Calculated properties

| Compound | Case | Method | Remark | Distance from the Pd atom to its nearest neighbour, Se (charge -1) [Å] | Displacement of the Pd atom from the lattice site (charge -1) [Å] |
|---|---|---|---|---|---|
| α-Bi2Se3 | Bi-site Pd (Pd_{Bi}) | r2SCAN+rVV10 | this charge state isn't settled | 2.50 | 0.33 |